{"compound": "InGaTeO6", "space_group": "P321", "method": "r²SCAN", "formation energy per atom [eV per atom]": -1.63}
{"compound": "scheelite ErVO4", "method": "r²SCAN", "formation energy per atom [eV per atom]": -3.30}
{"compound": "ErZnAsO", "space_group": "P4/nmm", "method": "HSE", "formation energy per atom [eV per atom]": -1.97}
{"compound": "Sr6ScAl(BO3)6", "space_group": "R-3", "method": "r2SCAN0", "formation energy per atom [eV per atom]": -3.19}
{"compound": "Cu2HgSnTe3S", "space_group": "Cm", "method": "HSEsol", "formation energy per atom [eV per atom]": -0.28}
{"compound": "TlNbO4", "space_group": "P2/c", "method": "r²SCAN", "formation energy per atom [eV per atom]": -2.04}
{"compound": "SrZrO3", "space_group": "Pnma", "method": "r²SCAN", "formation energy per atom [eV per atom]": -3.60, "experiment": "formation enthalpy = -1767.3 kJ/mol (298 K)"}
{"compound": "AgIn3P2Se2", "space_group": "P-4m2", "method": "r²SCAN", "formation energy per atom [eV per atom]": -0.45}